First-principles data

La5CaS8 in I-4 by optPBE-vdW → D(E) averaged from about 0.4 eV below to about 0.4 eV above EF 0.639 states/eV per atom
Ti2GaC MAX phase in P63/mmc by DFT-r2SCAN → volume per atom 14 Å3/atom
CoZrSi3 in Cmmm by SevenNet-0 (machine-learned potential) → Hill shear modulus 40.57 GPa, Hill-averaged Young's modulus 109.2 GPa, ν (Hill average) 0.345, vL (polycrystal) 5.762 km/s, transverse elastic wave velocity in the polycrystal 2.800 km/s, Debye temperature from elastic constants 379.4 K
BeHg4Te5 in I-4 by OFR2 (remark: doubtful: the gap is so narrow that the bands may be crossed or inverted) → computed band gap 0.1 eV
PbB2ZrO6 in R-3, neutral boron self-interstitial (B_{i}), 30-atom cell, chemical potentials of the pure elements by BEEF-vdW (remark: doubtful: it includes the strain energy of another functional's geometry) → defect formation energy 4.1 eV
MnK2GeF6 in R-3, (10-10)-oriented surface, film thickness 5.2 Å by HSE12 → E_vac − E_CBM 0.9 eV
cubic CuKF3, iron atom occupying a copper lattice site (FeCu), 1/7 substitution by DFT-r2SCAN (remark: doubtful: the cells may be in different spin or electronic states, so their differences needn't come from the stated change) → ΔE_sub -3.8 eV
Sn3SiGe4 in Cm, neutral Ge vacancy (site 8 of 8), 48-atom cell by DFT-r2SCAN → greatest distance moved by any host atom 2.079 Å
PoGa2Se4 in I4/m, (100)-oriented surface, film thickness 3.8 Å by DFT (LDA) (remark: doubtful: it includes the strain energy of another functional's geometry) → specific surface energy 0.5 J m⁻²
YScGa in Pnma, (001) surface, 8.2 Å film by DFT-PBEsol → E_vac − EF 3.0 eV
HfS2Cl2 in C2/m, sheet, 1 layer by MS2 (remark: doubtful: it includes the strain energy of another functional's geometry) → ΔHf -1.5 eV per atom
Sn4GaMg3 in Pmmm, neutral hydrogen in an interstitial position (H_{i}), 32-atom supercell by DFT-r2SCAN → D(E) averaged from about 0.4 eV below to about 0.4 eV above EF 0.394 states/eV per atom
Ta7Mo in Pmmm, W substituting for Ta (site 4 of 5), 1 in 28 by DFT-PBEsol → D(E) averaged from about 0.4 eV below to about 0.4 eV above EF 1.122 states/eV per atom
ZrScSr2O6 in P21/c, (010)-oriented surface, film thickness 5.8 Å by DFT-r2SCAN → E_vac − EF 5.8 eV
In2B5N7 in Cm, Ga substituting for B (site 4 of 5), 1 in 15 by r2SCAN+rVV10 → ΔE_sub 1.2 eV
In3Ni7 in C2/m, (010)-oriented surface, film thickness 7.6 Å by r2SCAN-L (remark: doubtful: it includes the strain energy of another functional's geometry) → specific surface energy 1.5 J m⁻²
Pt4ZrS5Se5 in Cm by HISS+SOC → computed minimum direct energy gap 1.668 eV
B11 AuTi, aluminum atom occupying a titanium lattice site (AlTi), 1/16 substitution by DFT-r2SCAN → lattice parameter a 3.320 Å, cell length c 6.093 Å, average nearest-neighbor distance at the 14-coordinate dopant site 2.973 Å, lattice volume change on a per-atom basis -0.260 %
Ru3Mn3V2 in R3m, neutral manganese-site vacancy (v_{Mn}) (next to 1 Mn, 7 Ru and 6 V), 32-atom supercell by PBEsol+DMFT → maximum PM-phase persistent d-shell moment 3.463 μ_B, maximum equal-time d-shell moment 3.660 μ_B
ilmenite TiNiO3, copper atom occupying a nickel lattice site (CuNi), 12.5% Cu doping by DFT-HSE06 (remark: not the ground state) → max. atomic spin moment ms 1.713 μ_B
Sn2TaS2Se4 in P3m1, neutral selenium-site vacancy (VSe) (site 2 of 4), 36-atom cell, chemical potentials of the pure elements by HSE06+D3(BJ) (remark: doubtful: it includes the strain energy of another functional's geometry) → defect formation energy 1.9 eV
Cu3NiPt2 in C2/m by vdW-DF-C09 → computed band gap 0.0 eV
RhRuZr4 in P4/mmm, neutral rhodium-site vacancy (VRh), 24-atom cell, chemical potentials of the pure elements by r2SCAN+rVV10 (remark: doubtful: it includes the strain energy of another functional's geometry) → defect formation energy 2.5 eV
AlZn3Y4 in Pmmm, neutral yttrium-site vacancy (VY) (next to 2 Al and 6 Zn), 32-atom supercell by DFT-PBEsol → D(E) averaged from about 0.4 eV below to about 0.4 eV above EF 0.820 states/eV per atom
Zr7P4 in P-1, S substituting for P (site 4 of 4), 1 in 16 by DFT-HSE06 → ΔE_sub 0.1 eV
β-TeO3 by r2SCAN+D4 → ΔHf -1.0 eV per atom [measured: formation enthalpy = -348 kJ/mol (298 K)]
V2Mo2S5Te3 in P3m1 by DFT-HSE06 → D(E) averaged from about 0.4 eV below to about 0.4 eV above EF 0.163 states/eV per atom, DOS spin polarization near EF 21.71 %, max. atomic spin moment ms 1.276 μ_B
V2O3 in C2/m by DFT-r2SCAN → minimum distance between any two atoms 1.768 Å
CrAl5 in C2/c, Pb substituting for Al (next to 9 Al and 3 Cr), 1 in 30 by DFT-PBEsol → D(E) averaged from about 0.4 eV below to about 0.4 eV above EF 0.411 states/eV per atom, net spin magnetization integrated over the cell 0.025 μ_B
GeSSe in Pmm2, sheet, 2 layers by DFT (LDA) → cleavage energy Ecl 0.2 J m⁻²
La4AsTe3 in Cmmm, bromine atom occupying a tellurium lattice site (BrTe) (site 2 of 2), 1/12 substitution by DFT (LDA) (remark: doubtful: it includes the strain energy of another functional's geometry) → ΔE_sub 0.0 eV
NiRuSrO6 in P312 by DFT-r2SCAN → D(E) averaged from about 0.4 eV below to about 0.4 eV above EF 0.317 states/eV per atom, DOS spin polarization near EF 93.46 %, max. atomic spin moment ms 1.328 μ_B